Calculated properties

body-centered tetragonal In(101) on a tetragonal GeO2(100) substrate, lattice match 2
functional: r2SCAN+rVV10
remark: this method failed a lab check: work of separation
work of separation: 0.562 J/m²

hexagonal BeO(11-20) on a cubic BaF2(110) substrate
functional: r2SCAN+rVV10
work of separation: 0.535 J/m²
shortest distance across: 1.59 Å
interface dipole: 1.61 eV

cubic KMgF3(100) on a cubic SrTiO3(100) substrate
functional: r2SCAN+rVV10
work of separation: 1.94 J/m²
shortest distance across: 1.98 Å
interface dipole: 0.885 eV

fcc Au(111) on a fluorite CaF2(111) substrate
functional: r2SCAN+rVV10
remark: this method failed a lab check: work of separation
work of separation: 0.428 J/m²

bcc Mo(110) on a cubic TiW(110) [bcc (110)] substrate, lattice match 4
functional: r2SCAN+rVV10
work of separation: 5.80 J/m²
shortest distance across: 2.66 Å
contact potential: 0.00469 eV

cubic GaP(110) on a cubic GaN(110) substrate
functional: r2SCAN+rVV10
work of separation: 1.70 J/m²
shortest distance across: 1.77 Å
interface dipole: 0.404 eV

Fm-3m KCl(100) on Fm-3m KI(100)
functional: r2SCAN+rVV10
work of separation: 0.163 J/m²
shortest distance across: 3.40 Å
interface dipole: -0.498 eV

TiO2(110) (P4_2/mnm) on a tetragonal ZrO2(100) substrate
functional: r2SCAN+rVV10
work of separation: 1.29 J/m²
shortest distance across: 1.74 Å
interface dipole: 1.62 eV

fcc Al(110) on a rhombohedral BaGeF6(11-20) substrate, lattice match 3
functional: r2SCAN+rVV10
remark: this method failed a lab check: work of separation
work of separation: 0.301 J/m²

rhombohedral LaAlO3(0001) on a rhombohedral LiRhO2(0001) substrate
functional: r2SCAN+rVV10
work of separation: 1.51 J/m²
shortest distance across: 1.85 Å
interface dipole: 1.39 eV

fcc Au(111) on a trigonal MgCl2(0001) substrate
functional: r2SCAN+rVV10
remark: this method failed a lab check: work of separation
work of separation: 0.320 J/m²

Pm-3m KZnF3(100) on Pnma CaSnO3(010)
functional: r2SCAN+rVV10
work of separation: 2.16 J/m²
shortest distance across: 1.93 Å
interface dipole: 0.833 eV

hexagonal MoTe2(0001) on a trigonal Te(10-10) substrate
functional: r2SCAN+rVV10
work of separation: 0.294 J/m²
shortest distance across: 3.55 Å
interface dipole: -0.0710 eV

P-3m1 Ta2C(0001) on Im-3m Ta(111)
functional: r2SCAN+rVV10
work of separation: 4.56 J/m²
shortest distance across: 2.59 Å
contact potential: 1.11 eV

Fm-3m LaS(100) on I4/mcm CuAl2(110)
functional: r2SCAN+rVV10
work of separation: 1.68 J/m²
shortest distance across: 2.49 Å
contact potential: -2.41 eV

Fm-3m KF(100) on Pbca HfO2(010)
functional: r2SCAN+rVV10
work of separation: 1.11 J/m²
shortest distance across: 2.06 Å
interface dipole: -3.40 eV